First-principles data

formula  space group  method  remark  energy of mixing from Au8Ga2Sb and Ag8Ga2Sb in the C2/m structure [meV/atom]
Ag$_{4}$Au$_{4}$Ga$_{2}$Sb  C2/m, monoclinic  DFT-r2SCAN  doubtful: the cell and its end members may not have kept one structure  -35.93